Formula  Space group  Case  Method  Surface energy of the most stable facet and termination in the C-rich limit [J/m^2]  Work function of the most stable termination of the lowest-energy surface in the C-rich limit [eV]
AsC2Ti3  P63/mmc, hexagonal  -  DFT-r2SCAN  0.88  5.60
C2SiTi4  P63/mmc, hexagonal  rich: C  DFT-r2SCAN  2.01  4.69
V4C (vanadium carbide)  I41/amd, tetragonal  -  DFT-r2SCAN  2.71  4.73
Y2NbC2 (yttrium niobium carbide)  C2/c, monoclinic  -  DFT-r2SCAN  1.32  2.83
Ti2TaC3 (titanium tantalum carbide)  Pnma, orthorhombic  -  DFT-r2SCAN  1.69  3.86
HfV3C (hafnium vanadium carbide)  Pnma, orthorhombic  -  DFT-r2SCAN  2.37  3.66